Computed values

hybrid DFT (HSE06) predicts that NaTlGa2S4 (P4/mcc) has a calculated energy band gap of 2.65 eV.
DFT (r2SCAN) predicts that cubic ZrMnPt$_2$ (Fm$\bar{3}$m) has a mass per unit volume of 13.06 g/cm³, a formation energy ΔE$_{cp}$ relative to the most competing phases of 94 meV atom⁻¹, a cohesion energy of 5.96 eV atom⁻¹ and a density of states at the Fermi energy of 0.58 per eV per atom.
DFT (r2SCAN) predicts that tetragonal Li$_2$WS$_4$ (I$\bar{4}$2m) has a mass per unit volume of 3.13 g/cm³, a formation energy ΔE$_{cp}$ relative to the most competing phases of 71 meV atom⁻¹ and a cohesion energy of 4.24 eV atom⁻¹.
DFT (r2SCAN) gives hexagonal ScMnB$_4$ (P6/mmm) a mass per unit volume of 4.50 g/cm³, a cohesion energy of 5.97 eV atom⁻¹ and a density of states at the Fermi energy of 0.273 per eV per atom.
r2SCAN+U gives Zn₂CoWO₆ (R3) an enthalpy of formation of -1.80 eV atom⁻¹.
DFT (r2SCAN) gives monoclinic Rb$_2$Mn$_3$S$_4$ (Cm) an atomic volume of 24.2 A^3/atom.
HSEsol gives Li4Sn3Se5 (R-3m) an enthalpy of formation of -0.88 eV atom⁻¹.
r2SCAN+rVV10 predicts that GaOSe (P21) has an enthalpy of formation of -1.26 eV atom⁻¹.